Calculated properties

Q: What does WC give for cubic Ag1 F6 K1 Rb1 Rh1 (F-43m)?
A: The B0 is 55 GPa.